Calculated properties

Crystal, Symmetry, Functional, Density of states within about 0.2 eV of the Fermi energy [states/eV per atom]
TiMo₆, No. 166, HSE12s, 0.418